Calculated properties

IrCu2Zn5 in I4/mmm, tetragonal by r²SCAN -> g(E_F) 0.26 per eV per atom
La5Sn2N2 in P4/mmm by r2SCAN+rVV10 -> g(E_F) 0.33 per eV per atom
silver telluride in P212121, orthorhombic by r²SCAN -> g(E_F) 0.013 per eV per atom
Sc4Ir5Ga in P4/mmm by r²SCAN -> g(E_F) 0.20 per eV per atom
Y2Cu7Al3 in P2/m, monoclinic by r²SCAN -> g(E_F) 0.41 per eV per atom
NiPt3Ge2 in Ibam, orthorhombic by r²SCAN -> g(E_F) 0.19 per eV per atom
Y5Sn3 in P63/mcm by r²SCAN -> g(E_F) 0.51 per eV per atom
ScAg2 in Cmcm by r²SCAN -> g(E_F) 0.51 per eV per atom
Li2Mg2NiPtIn2 in P-4m2, tetragonal by r²SCAN -> g(E_F) 0.34 per eV per atom
Ti4Rh5In in P4/mmm, tetragonal by r²SCAN -> g(E_F) 0.98 per eV per atom
Sc2MgTiN in P4/mmm, tetragonal by r²SCAN -> g(E_F) 0.58 per eV per atom
Ca2LaAl9 in R-3m, rhombohedral by r²SCAN -> g(E_F) 0.48 per eV per atom